Computed values

Formula & Case & Functional & Remark & C_Q(¹⁷O) [MHz] & Electric field gradient asymmetry parameter \\
\hline
amorphous InGaZnO4 of low density (5.53 g/cm³) & O atom (bonded to 1 In, 1 Ga and 1 Zn at 1.81 to 2.08 Å), defect-free, quenched sample 6 & r2SCAN meta-GGA & such values missed their lab check; a learned potential made the glass & 3.97 & 0.56 \\